DFT results

a-Al$_{2}$O$_{3}$/β-Ga$_{2}$O$_{3}$($\bar{2}$01), interstitial H (charge +1; 0.5 Å into the amorphous Al2O3 from the interface; nearest its centre are H at 0.0 Å, O at 1.0 Å and O at 2.3 Å) in a stack / PBEsol on HSE06 geometries (remark: atoms' shifts narrowly missed their lab check; one small model of the interface; the glass has partly ordered) / defect-induced initial-state Al 2p binding-energy shift for one atom 2.4 Å from the defect center (2nd highest value among 3 site types at that distance) 0.70 eV / defect-induced chemical shift of the aluminum 2p binding energy (initial state, one atom, highest value among 3 environments at 2.4 Å from the defect centre) 0.84 eV / defect-induced O 1s BE shift in the initial-state approximation (one atom, 2.7 Å from the defect center) 0.39 eV / defect-induced Ga 2p BE shift in the initial-state approximation (one atom, 2.7 Å from the defect center) 0.34 eV / defect-induced O 1s BE shift in the initial-state approximation (one atom, 2.9 Å from the defect center) 0.61 eV / defect-induced Al 2p BE shift in the initial-state approximation (one atom, 3.1 Å from the defect center) 0.42 eV
otherwise passivated Si(001)-(2×1):Cl surface, reaction Si2Cl6(g) → Si2Cl5* + Cl* (dissociative adsorption) at the two atoms of one dimer (bare Si and bare Si), computational cell spanning 2.36 nm^2 / transition-state theory on RPBE//r²SCAN+rVV10 (remark: r2SCAN+rVV10 missed its lab check on barriers) / log10 of the barrier-crossing rate in s⁻¹ per vacant site from the gas phase at 400 °C and 1 Torr -8.9 / log10 of the barrier-crossing rate in s⁻¹ per vacant site from the gas phase at 600 °C and 1 Torr -6.8 / log10 of the barrier-crossing rate in s⁻¹ per vacant site from the gas phase at 800 °C and 1 Torr -5.4 / log10 of the barrier-crossing rate in s⁻¹ per vacant site from the gas phase at 1000 °C and 1 Torr -4.4
gas-phase abstraction step Al(CH$_{3}$CH(CH$_{3}$)O)(CH$_{3}$)$_{2}$ + H → Al(CH$_{3}$CH(CH$_{2}$)O)(CH$_{3}$)$_{2}$ + H$_{2}$ / r²SCAN-D4//ωB97X-D3(BJ) / enthalpy change from reactants to products at 298 K -20.2 kJ/mol
Al_Zr–V_O pair at the 180° (010) DW in polar o-phase ZrO$_{2}$ (Pca2_1), tetragonal distortion in phase across the boundary, polar layers not offset, net charge +1, pair at nonpolar parent coordinates (0, 0, 0) and (0.25, -0.25, -0.25), O site of coordination number 3, 54 Å² of boundary per pair / r²SCAN+rVV10 / shortest Al bond length at the most stable site at the domain wall 1.77 angstrom / net Bader charge of Al at its preferred position at the wall 2.56 e / shortest bond length of Al in the energetically favoured domain 1.81 angstrom / Bader charge on Al in the energetically favored domain 2.59 e